Compound  Symmetry  System  Method  Remark  Result
monoclinic diarsenic tritelluride  -  Ta_As, on the 4i site with 6 Te neighbours at a mean 2.87 Å  HSE06  this charge state isn't settled  d_min(Ta–As), q = -3 2.57 Å; Ta off-site displacement, q = -3 0.70 Å
amorphous Al2O3 surface bearing 7.2 OH groups per nm²  -  reaction MoCl5 → MoCl4* + Cl* at a full inhibitor layer of hexafluoroacetylacetone (enol) (bound by Hhfac + OH* → C5HO2F6* + H2O; 2.7 per nm²), less one molecule per cell,, 1.11 nm² cell, gas at 10 Pa  transition-state theory on HSE06-D3(BJ)//r2SCAN+rVV10  not checked against measurements; in the adsorbed product the ligand only bridges to the surface; one patch of a glass that a learned potential made; the product can fall back, so it assumes a further step that takes 1 s; the slab has a lower form; with estimated vibrations  log10 of the net turnover frequency in s⁻¹ at 250 °C, neglecting competing reactions -10.5; log10 of the net turnover frequency in s⁻¹ at 400 °C, neglecting competing reactions -11.3; log10 of the net turnover frequency in s⁻¹ at 550 °C, neglecting competing reactions -11.7
adsorbate-free Ge(100) with buckled Ge-Ge dimers in a p(2×2) arrangement  -  surface Ge atom (bonded to 3 Ge, and to C of the adsorbate; 0.4 Å below the adsorbate-free surface's top heavy atom) beside reacted ZnEt2 (split into C2H5Zn (on Ge) and C2H5 (on Ge)), coverage 0.78 per nm²  r2SCAN+rVV10  other products may be lower  min. Ge-Ge bond distance 2.47 Å; largest bonded Ge–Ge distance 2.50 Å; r(Ge_surf–C_ads) 1.98 Å
unsupported 6-cation-layer Hf0.5Zr0.5O2 (110) slab cleaved from the tetragonal P42/nmc phase  -  indexed on a 3.6 × 3.6 × 5.2 Å cell, Hf and Zr in alternate planes, with 1 × (O added as a peroxide) on each face per 26 Å² cell  r2SCAN+rVV10  not checked against measurements; it may have no barrier to the lower form; only metastable  separation of cation layers 1 and 2 (layer 1 at the face with the higher vacuum level) 2.566 Å; separation of cation layers 2 and 3 (layer 1 at the face with the higher vacuum level) 2.564 Å; separation of cation layers 3 and 4 (layer 1 at the face with the higher vacuum level) 2.540 Å; separation of cation layers 4 and 5 (layer 1 at the face with the higher vacuum level) 2.569 Å; separation of cation layers 5 and 6 (layer 1 at the face with the higher vacuum level) 2.567 Å
amorphous MoO3 with 4.1 OH per nm² (a model of molybdenum's native oxide)  -  MoF6 adsorbed, 1.46 nm² cell  ωB97M-V//r2SCAN+rVV10  not checked against measurements; one patch of a glass that a learned potential made  molecular ΔE_ads (negative for binding) -0.24 eV
Si(001)-(2×1):H with one Ge atom in the nearest like top-layer position not directly bonded to the reaction site, which is itself not part of the H coverage  -  reaction Cl* + H* → HCl(g) (recombinative desorption) at the two atoms of one dimer (Si-Cl and Si-H), 2.36 nm² cell  HSE06-D3(BJ)//r2SCAN+rVV10 with a CCSD(T) cluster correction  not checked against measurements  reaction energy with products at infinite separation 2.99 eV
diamond cubic elemental silicon  Fd-3m  (Ge_Si–Si_i) defect complex, charge -1, spin 1/2, about Cs symmetry, nucleus: Si with 4 Si at 2.34 to 2.36 Å, 5.05 Å from the atom with the most spin, mean of 2 alike  r2SCAN on HSE06 geometries  probably depends on the cell's size; sensitive to the k-mesh; the isotropic part lacks core polarization  isotropic HFCC of ²⁹Si -39.5 MHz; A_dip(²⁹Si) (A∥ = A_iso + 2A_dip) -0.42 MHz
a-Si3N4 slab terminated by NH2 (4.3 nm⁻²) and NH (4.3 nm⁻²)  -  reaction [C7H5O2]* + MoO2Cl2 → Cl* + [C7H5O2]MoO2Cl at a full inhibitor layer of benzoic acid (bound by PhCOOH + NH2* → C7H5O2* + NH3; 4.3 per nm²), 1.16 nm² cell  optB88-vdW//r2SCAN+rVV10  not checked against measurements; a higher saddle may lie on the way; its edge-sharing tetrahedra may be unusually reactive; one patch of a glass that a learned potential made; the slab has a lower form  E_TS relative to the separated reactants 2.19 eV; surface reaction barrier starting from the adsorbed state 2.70 eV
wurtzite zinc monoxide  P63mc  P_O, charge -1, atom: P with 4 Zn at 2.21 Å, part of the defect  r2SCAN ΔSCF  such values missed their lab check, which had only other elements  P 2p core-level binding energy shift relative to substitutional P on the Zn site in charge state +3 -8.95 eV; P 2p BE shift due to initial-state effects, relative to the P-on-Zn defect at q = +3 -7.68 eV; final-state screening term in ΔE_B(P 2p) relative to P_Zn(q = +3) -1.27 eV
amorphous In-Ga-Zn oxide (In:Ga:Zn = 2:1:1)  -  In atom (with a share of the trapped electrons; neighbours O at 2.15 and 2.55 Å; H at 2.34 Å; nearest metal Zn at 2.95 Å; 2.34 Å from the defect) at an O vacancy holding one H (charge -1; as H on metal; the missing O was bonded to 1 In, 1 Ga and 1 Zn; nearest metals In at 2.2 Å, In at 2.6 Å, Ga at 3.3 Å, Zn at 3.6 Å and Ga at 3.8 Å)  LAK ΔSCF on r2SCAN geometries  not checked against measurements; a learned potential made the glass; it may ionize in a larger cell; metals trap two of the electrons, and in HSE06 such forms are almost never as stable as charge +1; includes a lasting rearrangement of the glass; without the cell's charged background, about 0.2 eV higher per unit of positive charge  In 3d XPS binding energy shift vs. the mean over In atoms in the defect-free film -0.55 eV
gaseous ZrCl3(Me-amd)  -  name: trichloro(N,N'-dimethylacetamidinato)zirconium  ωB97M-V without VV10//ωB97X-D3(BJ)  -  μ 6.99 D
hexagonal SnNb3S6  P63/mcm  r2SCAN structure  r2SCAN with spin–orbit coupling + Boltzmann transport with a constant mean free path  the same calculation in r2SCAN missed its lab check; so anisotropic that a polycrystal's value can lie far from the mean; numerically unsure, as it hardly conducts in one direction  ordinary R_H (B ∥ a, B → 0, 295 K) 16.2 ×10⁻¹⁰ m³/C; low-field ordinary Hall coefficient R_H at 295 K for B ∥ c 15.9 ×10⁻¹⁰ m³/C; directional mean of the ordinary Hall coefficient for ω_cτ ≪ 1 at 295 K (R_H < 0 for electrons) 16.1 ×10⁻¹⁰ m³/C
reaction Ru(CH2CHCH2)2(cod)* + O* → Ru(CH2CHCH2)(CH2CCH2)(cod)* + OH* on Ru(0001)  -  cod: 1,5-cyclooctadiene  harmonic transition-state theory on RPBE//rev-vdW-DF2  -  log₁₀(k_1/s⁻¹), forward step, per site with θ = 1 for each adsorbed reactant, T = 200 °C 0.0; log₁₀(k_1/s⁻¹), forward step, per site with θ = 1 for each adsorbed reactant, T = 300 °C 2.3; log₁₀(k_1/s⁻¹), forward step, per site with θ = 1 for each adsorbed reactant, T = 400 °C 3.9
S-doped stepped Rh(211) (one dopant atom on the Rh site 4.5 Å below the surface)  -  -  r2SCAN+rVV10 on rescaled rev-vdW-DF2 geometries  the same calculation in rev-vdW-DF2 missed its lab check on pure metals; the slab may have a lower magnetic state; run without spin, though it may be magnetic  ΔE for host + H2S(g) → host with S replacing one Rh + H2(g) + Rh(s) 1.25 eV
gaseous dmp  -  name: 3-dimethylaminopropyl radical  ωB97M-V//ωB97X-D3(BJ)  -  adiabatic electron affinity (AEA) 0.04 eV
gaseous TaCl5(OH2)  -  name: aquapentachlorotantalum  ωB97M-V//ωB97X-D3(BJ)  -  Ta 5d AO contribution to the excess-electron MO (optimized anion) 68 %; Cl 3p AO contribution to the excess-electron MO (optimized anion) 24 %; weight of the relaxed anion's excess-electron orbital outside the span of the occupied free-atom shells 7 %; RMS orbital radius of the additional electron in the relaxed negative ion 1.7 Å
crystalline IrF6  -  molecular crystal, space group Pnma, 4 formula units per primitive cell  rev-vdW-DF2  -  mean Ir–F bond distance 1.875 Å; closest approach of fluorine atoms in different molecules 2.95 Å; closest intermolecular Ir···F contact 3.63 Å
Ti–O bond cleavage in TiF3-OTi(OH)3 (a cluster model of TiO2) by H3PO4 in aqueous solution  -  3 further explicit waters, etchant at 1 mol/L, a path on which the metal first binds the new group  ωB97M-V/SMD//B3LYP-D4  this method missed its lab check; includes the metal's uptake of water; the metal may hold too few waters; forms with a further bridge, which can be much lower, were left out  Gibbs free energy of the product complex relative to the separated reactants at 25 °C 2.1 kJ mol⁻¹
amorphous indium gallium zinc oxide with an atomic ratio of In:Ga:Zn = 1:1:2  -  O atom (bonded to 1 In and 2 Zn; 2.88 Å from the defect) at interstitial H (charge -1; as H on metal; nearest metals Zn at 1.7 Å, In at 2.0 Å, Zn at 2.5 Å, Ga at 3.1 Å and Zn at 3.1 Å)  HSE06 on r2SCAN geometries  such values missed their lab check; a learned potential made the glass; usually not the lowest form at this charge; the sign means little, as η is near 1  ¹⁷O C_Q -4.45 MHz
the I2 stacking fault on (0001) in a random hcp Ru0.917Ti0.083 alloy  -  without segregation  RPBE on r2SCAN geometries  the same calculation in r2SCAN missed its lab check  stacking-fault energy γ_SF 447 mJ/m²
gaseous LuF2  -  name: lutetium difluoride  ωB97X-D3(BJ)  -  harmonic vibrational frequency of mode 1 of 3 (ascending order) 121 cm^-1; harmonic vibrational frequency of mode 2 of 3 (ascending order) 577 cm^-1; harmonic vibrational frequency of mode 3 of 3 (ascending order) 600 cm^-1
one Ir atom on a free-standing pristine WSe2 monolayer with the trigonal prismatic 1H structure  -  -  r2SCAN+rVV10  this method missed its lab check  depth of the deepest binding site below the free-atom energy (positive if bound) 2.70 eV; transition-state energy for penetration relative to the free atom -1.20 eV; energy change on moving one Ir atom from the bulk to its most stable site 4.88 eV; saddle-point energy for Ir permeation through the sheet, relative to bulk Ir 6.38 eV
atomic hydrogen overlayer on the copper (111) surface  -  0.9 nm² cell  harmonic free energies on rev-vdW-DF2  rough, and ignores reactions  equilibrium θ under H2 (10 Pa, 200 °C) 0.0 per nm²; equilibrium θ under H2 (10 Pa, 300 °C) 0.0 per nm²; equilibrium θ under H2 (10 Pa, 400 °C) 0.0 per nm²
low-density non-crystalline InGaZnO4 (mass density 5.24 g/cm³)  -  O atom (bonded to 2 In and 2 Zn; 3.04 Å from the defect) at an O vacancy (charge 0; the missing O was bonded to 1 In, 1 Ga and 1 Zn; nearest metals In at 1.4 Å, Ga at 1.4 Å, Zn at 2.6 Å, Zn at 3.4 Å and Zn at 3.5 Å)  r2SCAN  such values missed their lab check; a learned potential made the glass  ¹⁷O C_Q 3.80 MHz; electric field gradient asymmetry parameter 0.82
I⁺ fragment ion production via e⁻ + CHClI → CHCl + I⁺ + 2e⁻ in the gas phase  -  -  B2GP-PLYP-D3(BJ)//ωB97X-D3(BJ)  not checked against measurements; a ground state's spin is unsure  thermochemical threshold at 0 K 12.69 eV
the reaction cyclo[CH(O)CH2CH2CHCHCH2CH2CH]* → cyclo[CCH(O)CH2CH2CHCHCH2CH2]* + H* on Ir(111)  -  -  r2SCAN+rVV10//rev-vdW-DF2  the same calculation in rev-vdW-DF2 missed its lab check  reaction barrier measured from the adsorbed reactant 0.18 eV
amorphous indium gallium zinc oxide with an atomic ratio of In:Ga:Zn = 1:3:2  -  O atom (bonded to 1 In and 2 Ga; 3.00 Å from the defect) at an O vacancy (charge 0; the missing O was bonded to 1 In, 1 Ga and 2 Zn; nearest metals Ga at 1.4 Å, Zn at 1.4 Å, In at 2.5 Å, Zn at 2.7 Å and Zn at 3.4 Å)  HSE06 on r2SCAN geometries  such values missed their lab check; a learned potential made the glass  ¹⁷O C_Q 6.10 MHz
Mn-doped polar orthorhombic Hf0.5Zr0.5O2 (Pca2₁) with Mn on 6.25% of cation sites and charge-compensating vacancies on 3.12% of O sites  -  stress-free, one quasi-random Hf15Zr15Mn2O62 cell  r2SCAN+rVV10  not checked against measurements  B_H 208 GPa; Hill shear modulus, G_H 100 GPa
adsorbed H atom on SiCl-precovered Mo(321), SiCl precoverage 5.4 × 10¹⁴ cm⁻²  -  1.11 nm² cell  rev-vdW-DF2  this method missed its lab check on clean surfaces; an adsorbed state may be short-lived; the layer is metastable  energy of formation from H2(g) -0.61 eV; coverage-induced change in adsorption energy from the clean surface (positive if weaker) 0.16 eV
cubic gallium monoarsenide  -  H_i, charge +1, no free-carrier scattering, 1e20 defects/cm³  HSE06 (partly with r2SCAN force constants) + T-matrix and Boltzmann transport  the same calculation in r2SCAN missed its lab check on dopants that give free carriers; the defect's scattering is probably a little low; from a small supercell, whose images affect the defect strongly; rough, as an atom is too loosely held to be harmonic  κ_lat(200 K) 39.2 W/m·K; κ_lat(400 K) 22.0 W/m·K; κ_lat(600 K) 15.3 W/m·K
0°-aligned BN/BN bilayer (bottom layer Ab, top layer Bc)  -  under a vertical pressure of 4 GPa, sites lettered from the bottom, anions in capitals  r2SCAN+rVV10  not checked against measurements  valence-band maximum (VBM) at K vs. vacuum above the slab -5.922 eV; VBM weight on layer 1 from the bottom 100 %; VBM weight on layer 2 from the bottom 0.00 %; conduction band edge at M with respect to the vacuum level above the slab -0.909 eV; contribution of layer 1 from the bottom to the conduction band minimum 34 %; contribution of layer 2 from the bottom to the conduction band minimum 66 %
gas-phase dissociative ionization e⁻ + C5F12 → n-C3F7 + C2F5⁺ + 2 e⁻  -  parent molecule: perfluoropentane  r2SCAN-D4//ωB97X-D3(BJ)  -  thermochemical threshold at 0 K 12.62 eV